Compound; Space group; System; Method; Remark; Result
theta-CuAl2; -; substitutional rhenium impurity at the copper site; DFT (PBEsol); not checked against measurements; "change in formation energy at a hydrostatic volume change of -1.5% 69 meV; change in formation energy at a hydrostatic volume change of +1.5% -63 meV; change in formation energy at -2% biaxial strain in the (001) plane 167 meV; change in formation energy at +2% biaxial strain in the (001) plane -150 meV; change in formation energy at -1% strain under uniaxial stress along [100] 25 meV; change in formation energy at +1% strain under uniaxial stress along [100] -25 meV"
monoclinic HfO2; -; oxygen monovacancy, charge-state-specific ground-state geometry; hybrid DFT (HSE06); "the supercell may bias an open shell's anisotropy; not checked against measurements"; "change in formation energy at a hydrostatic volume change of -1.5% (charge +1, Fermi level at the valence band top) -36 meV; change in formation energy at a hydrostatic volume change of +1.5% (charge +1, Fermi level at the valence band top) 20 meV; change in formation energy at -2% biaxial strain in the (001) plane (charge +1, Fermi level at the valence band top) -149 meV; change in formation energy at +2% biaxial strain in the (001) plane (charge +1, Fermi level at the valence band top) 38 meV; change in formation energy at -1% strain under uniaxial stress along [100] (charge +1, Fermi level at the valence band top) -36 meV; change in formation energy at +1% strain under uniaxial stress along [100] (charge +1, Fermi level at the valence band top) 31 meV"
beta-Si3N4; P63/m; interstitial Ta, in its lowest form at each charge; hybrid DFT (HSE06); "the supercell may bias an open shell's anisotropy; not checked against measurements"; "change in formation energy at a hydrostatic volume change of -1.5% (charge +1, Fermi level at the valence band top) 90 meV; change in formation energy at a hydrostatic volume change of +1.5% (charge +1, Fermi level at the valence band top) -85 meV; change in formation energy at -2% biaxial strain in the (001) plane (charge +1, Fermi level at the valence band top) 89 meV; change in formation energy at +2% biaxial strain in the (001) plane (charge +1, Fermi level at the valence band top) -34 meV; change in formation energy at -1% strain under uniaxial stress along [100] in the most favourable orientation (charge +1, Fermi level at the valence band top) -14 meV; change in formation energy at +1% strain under uniaxial stress along [100] in the most favourable orientation (charge +1, Fermi level at the valence band top) -48 meV"
B31 NiSi; -; substitutional antimony impurity at the nickel site; DFT (PBEsol); not checked against measurements; "change in formation energy at a hydrostatic volume change of -1.5% 292 meV; change in formation energy at a hydrostatic volume change of +1.5% -286 meV; change in formation energy at -2% biaxial strain in the (001) plane 507 meV; change in formation energy at +2% biaxial strain in the (001) plane -578 meV; change in formation energy at -1% strain under uniaxial stress along [100] 32 meV; change in formation energy at +1% strain under uniaxial stress along [100] -36 meV"
tetragonal MoSi2; -; substitutional phosphorus impurity at the molybdenum site; DFT (PBEsol); not checked against measurements; "change in formation energy at a hydrostatic volume change of -1.5% 123 meV; change in formation energy at a hydrostatic volume change of +1.5% -130 meV; change in formation energy at -2% biaxial strain in the (001) plane 180 meV; change in formation energy at +2% biaxial strain in the (001) plane -350 meV; change in formation energy at -1% strain under uniaxial stress along [100] in the most favourable orientation 2 meV; change in formation energy at +1% strain under uniaxial stress along [100] in the most favourable orientation -96 meV"
hexagonal GaN; -; gallium monovacancy adjacent to a substitutional oxygen impurity at the nitrogen site, charge-state-specific ground-state geometry; hybrid DFT (HSE06); "the spin is unsure; not checked against measurements"; "change in formation energy at a hydrostatic volume change of -1.5% (charge 0) 40 meV; change in formation energy at a hydrostatic volume change of +1.5% (charge 0) -56 meV; change in formation energy at -2% biaxial strain in the (001) plane (charge 0) 56 meV; change in formation energy at +2% biaxial strain in the (001) plane (charge 0) -182 meV; change in formation energy at -1% strain under uniaxial stress along [100] in the most favourable orientation (charge 0) -7 meV; change in formation energy at +1% strain under uniaxial stress along [100] in the most favourable orientation (charge 0) -37 meV"
4H-SiC; P63mc, hexagonal; interstitial oxygen atom adjacent to a substitutional phosphorus impurity at the silicon site, charge-state-specific ground-state geometry; hybrid DFT (HSE06); not checked against measurements; "change in formation energy at a hydrostatic volume change of -1.5% (charge -1, Fermi level at the valence band top) 156 meV; change in formation energy at a hydrostatic volume change of +1.5% (charge -1, Fermi level at the valence band top) -151 meV; change in formation energy at -2% biaxial strain in the (001) plane (charge -1, Fermi level at the valence band top) 264 meV; change in formation energy at +2% biaxial strain in the (001) plane (charge -1, Fermi level at the valence band top) -442 meV; change in formation energy at -1% strain under uniaxial stress along [100] in the most favourable orientation (charge -1, Fermi level at the valence band top) -14 meV; change in formation energy at +1% strain under uniaxial stress along [100] in the most favourable orientation (charge -1, Fermi level at the valence band top) -112 meV"
HfZrO4; Pc; Ag on Hf's site, an ordered alloy, in its lowest form at each charge; hybrid DFT (HSE06); not checked against measurements; "change in formation energy at a hydrostatic volume change of -1.5% (charge -1, Fermi level at the valence band top) 21 meV; change in formation energy at a hydrostatic volume change of +1.5% (charge -1, Fermi level at the valence band top) -28 meV; change in formation energy at -2% biaxial strain in the (001) plane (charge -1, Fermi level at the valence band top) -152 meV; change in formation energy at +2% biaxial strain in the (001) plane (charge -1, Fermi level at the valence band top) 84 meV; change in formation energy at -1% strain under uniaxial stress along [100] (charge -1, Fermi level at the valence band top) -12 meV; change in formation energy at +1% strain under uniaxial stress along [100] (charge -1, Fermi level at the valence band top) 8 meV"